Computed values

decomposition of surface-bound Rh(CH₃C(O)CHC(CH₂)O)(acac) to adsorbed rhodium mono(acetylacetonate) and adsorbed CH₃C(O)CHC(CH₂)O on the rhodium (100) surface, acac: acetylacetonate
functional: rev-vdW-DF2
remark: DFT didn't follow the whole path
Rh-O distance in the transition state (breaking bond): 2.15 Å
magnitude of the transition state's imaginary frequency (rigid slab): 138 cm-1
net Bader charge on the adsorbate in the transition state: -0.79 e
zero-point correction to the forward barrier: -0.09 eV